First-principles data

Ca3La5Se8 [R-3m]
functional: DFT-PBEsol
D(E) averaged from about 0.4 eV below to about 0.4 eV above E_F: 0.461 states/eV per atom